Computed values

Q: What does HSE06+D3 give for rhombohedral Bi2CaTe4 [R-3m] (temperature: 300)?
A: The maximum directional lattice thermal conductivity κ_lat at T = 300 K (BTE with HSE06 force constants) is 3.49 W m⁻¹ K⁻¹, the average lattice thermal conductivity without isotope scattering at 300 K from the Boltzmann transport equation using HSE06 is 2.93 W m⁻¹ K⁻¹, the four-phonon scattering fraction for heat-carrying phonons at 300 K (BTE, HSE06) is 9.5 %, the thermal-conductivity-weighted median phonon mean free path at 300 K from HSE06 BTE calculations is 32.7 nm, the κ_lat (a axis, 300 K, HSE06 BTE) is 3.49 W m⁻¹ K⁻¹ and the phononic thermal conductivity κph parallel to the crystallographic b axis at 300 K from the BTE at the HSE06 level is 3.49 W m⁻¹ K⁻¹.